DFT results

zinc blende AlN co-doped with 4.17% Zn and 2.08% Ta on the cation sites (fully relaxed, single Al₄₅Zn₂TaN₄₈ SQS) was studied in DFT-PBEsol (remark: not checked against measurements), where its lattice constant a equals 4.395 Å.
Within RPBE//rev-vdW-DF2, cyclo[CH(O)CHCH2CHCHCH] adsorbed on Rh(211) (remark: the same calculation in rev-vdW-DF2 missed its lab check) is found to have a formation energy relative to H₂O(g), CH₄(g) and H₂(g) of 7.75 eV.
Within transition-state theory on optB88-vdW//r2SCAN+rVV10, the reaction HfCp(NMe2)3 → C11H22HfN3* + H* (by C-H scission; HfCp(NMe2)3 = (cyclopentadienyl)tris(dimethylamido)hafnium) at a full inhibitor layer of benzotriazole (bound by benzotriazole → C6H5N3*; 2.0 per nm²), less one molecule per cell, on pristine W(110) (lateral cell area 1.48 nm², under 10 Pa of gas) (remark: not checked against measurements; assumes that the H is carried off; with estimated vibrations) is found to have a log10 of net reaction events per site per second at 150 °C, disregarding competing reactions of 1.9, a log10 of net reaction events per site per second at 250 °C, disregarding competing reactions of 3.6 and a log10 of net reaction events per site per second at 350 °C, disregarding competing reactions of 2.3.
Within transition-state theory on r2SCAN+rVV10, the etch step (*Si)3Si• + SF6(g) → (*Si)3SiF + SF5(g) (the dangling bond taking F from SF6) on Si(111) with a monolayer of H (one on each outermost Si atom) (supercell cross-section 1.15 nm²) (remark: this method missed its lab check on barriers; semilocal DFT tends to lower or remove radicals' barriers) is found to have a decadic logarithm of the barrier-crossing frequency per vacant site in s⁻¹ from the gas at 1 Torr and 25 °C of 1.2, a decadic logarithm of the barrier-crossing frequency per vacant site in s⁻¹ from the gas at 1 Torr and 250 °C of 2.3, a decadic logarithm of the barrier-crossing frequency per vacant site in s⁻¹ from the gas at 1 Torr and 600 °C of 3.1, a log10 of the rate constant in s⁻¹ for passage from the adsorbed state through the TS at 25 °C of 8.9 and a log10 of the rate constant in s⁻¹ for passage from the adsorbed state through the TS at 250 °C of 10.9.
substitutional hydrogen on an oxygen site (H_O) in amorphous Ga₂O₃ (mean over sites, Fermi level at the conduction band minimum, against ½O₂ and ½H₂) was studied in HSE06 (relaxed in HSE06) (remark: a learned potential made the glass; not checked against measurements), where its formation energy of the defect in the +1 charge state equals 4.28 eV and its formation energy of the defect in the -1 charge state equals 4.30 eV.
atomic Ti adsorbed on Si-terminated C54-TiSi2(111) was studied in rev-vdW-DF2, where its net QTAIM charge on the adsorbate equals 0.96 e, its work function change upon adsorption at one adsorbate per 1.36 nm² equals -0.29 eV and its largest harmonic frequency of the adsorbed species equals 215 cm^-1.
Within B2GP-PLYP-D3(BJ)//ωB97X-D3(BJ), the gas-phase dissociative ionization e⁻ + Rh(acac)3 → Rh(acac)2⁺ + acac + 2 e⁻ (acac: acetylacetonato) (remark: not checked against measurements; a ground state's spin is unsure) is found to have a 0 K thermochemical limit for the reaction of 10.47 eV.
Within harmonic transition-state theory on RPBE//rev-vdW-DF2, formation of cyclo[C(CF₃)CHC(CF₃)OSiO]* and H* from cyclo[C(CF₃)CHC(CF₃)OSiHO]* on the Ir(211) facet (remark: the saddle is mainly another motion than the bond's breaking) is found to have a log10 of the rate constant of the forward reaction in s⁻¹ at 200 °C of 8.3, a log10 of the rate constant of the forward reaction in s⁻¹ at 300 °C of 9.1, a log10 of the rate constant of the forward reaction in s⁻¹ at 400 °C of 9.7 and a log10 of the reverse rate constant in s⁻¹ at 300 °C, per site at unit coverages of 3.1.